Computed values

Q: What does r2SCAN give for RbAsF<sub>6</sub> [R-3m]?
A: The formation energy is -2.64 eV/atom.

Q: What does r2SCAN give for a (103)-oriented surface of ZnFeCr<sub>4</sub>O<sub>8</sub> [F-43m] (remark: may be polar)?
A: The surface energy is 1.79 J/m2.

Task: estimate the band alignment in G0W0 (on r2SCAN's bands) result for the (11-20) surface of Ca3TeO6 [R-3] (remark: from the mean of two faces 0.8 eV apart; about 1.5 eV less on a face of like energy).
Answer: ionisation energy by G0W0 at the most stable face 7.15 eV and electron affinity by G0W0 at the most stable face 1.12 eV

Q: What does r2SCAN give for Ti<sub>4</sub>Co<sub>7</sub>Si<sub>4</sub> [P4<sub>2</sub>/nmc]?
A: The energy of the cheapest swap of two unlike atoms is 2.51 eV.

Q: What does HSE06 give for Li2Mg2Nb5Ir5Zn4Ga2 [Imm2]?
A: The calculated least direct gap is 1.43 eV and the calculated band gap with spin-orbit coupling is 1.11 eV.

Q: What does r2SCAN give for Zn [P6<sub>3</sub>/mmc] (face: (0 0 1)) (remark: with most of the surface rearranged)?
A: The mean surface energy of the equilibrium shape is 0.54 J/m², the share of the equilibrium shape on its main form of face is 50 %, the flatness of the equilibrium shape is 1.85, the elongation of the equilibrium shape is 1, the formation energy of a 5 nm particle is 0.080 eV per atom and the share of the equilibrium shape on {001} is 48 %.
In experiments on Zn (phase not stated), the mean surface energy is 0.83 J/m² (at the melting point).

Task: estimate the r2SCAN result for a (012)-oriented surface of Cu<sub>2</sub>SeS [Pna2<sub>1</sub>].
Answer: surface energy 0.47 J/m2

Task: estimate the r2SCAN result for BaSrTiO<sub>4</sub> [Pnma].
Answer: volume 14.4 Å³/atom